Calculated properties

Rb2PaF6 [P-31m] by DFT (r2SCAN) (remark: the magnetic order is undecided) → max. atomic moment 0.79 μB, magnetic polarization J 0.06 T, lowest energy among non-FM spin configurations, referenced to FM 0.0 meV per magnetic atom
PdCrF6 [P-1] by DFT (r2SCAN) → formation enthalpy -2.3 eV atom⁻¹
KHgCd [Pmna] by DFT (r2SCAN) → cell volume per atom 31 A^3/atom
K2GdReH6 [Fm-3m] by DFT (r2SCAN) → bulk modulus B_0 60 GPa